Calculated properties

formula  space group  system  theory  electron affinity (EA) [eV]
(010) Rb4Au2O surface  C2/m  thickness t = 4.3 Å  HISS+SOC  0.91
(010) GaAl2AsSb2 surface  Cm  thickness t = 8.5 Å  HSEsol  3.96
InGeS3  -  free-standing 2D crystal  HISS  4.07
(010) In2GaP2Sb surface  Imm2  thickness t = 6.3 Å  HSE06  4.14